DFT results

Ba1 Bi1 O6 Os1 in P312, no. 149, Cu(i)×, cell size N_atoms = 27 / HISS / total magnetization of the cell: 4 μB / largest single-site spin moment (m_max): 0.974 μB